Formula, Space group, Method, Remark, Result
Ca₇Ag₂₄LiF₄₈, "Cm, no. 8", r2SCAN meta-GGA, -, max. atomic moment 0.47 μB; magnetisation μ0M 0.01 T; energetic preference for ferromagnetism over the lowest-lying alternative ordering -5 meV per magnetic atom
PbNi, "P4/nmm, no. 129", r2SCAN meta-GGA, the magnetic order is undecided, max. atomic moment 0.83 μB; magnetisation μ0M 0.00 T; absolute value of the spin polarization at EF 0.00 %; energetic preference for ferromagnetism over the lowest-lying alternative ordering 0.0 meV per magnetic atom
Cr₁₉O₄₈, "P1̄, no. 2", r2SCAN+U, the magnetic order is undecided, max. atomic moment 2.27 μB; magnetisation μ0M 0.07 T; energetic preference for ferromagnetism over the lowest-lying alternative ordering -3 meV per magnetic atom
TaS2, P63/mmc, r2SCAN meta-GGA, the magnetic order is undecided, max. atomic moment 0.33 μB; magnetisation μ0M 0.14 T; absolute value of the spin polarization at EF 55 %; energetic preference for ferromagnetism over the lowest-lying alternative ordering 1 meV per magnetic atom